| crystal | system | functional | remark | result |
|---|---|---|---|---|
| ZrO2:Ba (Pca2₁, 3.12% cation-site substitution, 1.56% of O sites vacant for charge balance) | (111) film, 0% epitaxial strain, one Zr31BaO63 SQS supercell | r²SCAN+rVV10 | - | average volume per cation 34.20 Å^3; d_polar, anion average, referenced to fluorite sites 0.291 Å; σin-plane, mean (+ tensile, − compressive) -0.2 GPa |
| low-density amorphous structure of InGaZnO4 at 5.53 grams per cubic centimetre | Zn atom (bonded to 4 O; to 5 O without the defect; 2.64 Å from the defect) at an O vacancy (charge 0; the missing O was bonded to 1 In, 1 Ga and 2 Zn; nearest metals Ga at 1.6 Å, Zn at 1.8 Å, In at 2.2 Å, Zn at 2.6 Å and Ga at 3.5 Å) | r²SCAN | such values missed their lab check; a learned potential made the glass | ⁶⁷Zn C_Q -13.8 MHz; quadrupole asymmetry parameter η 0.50 |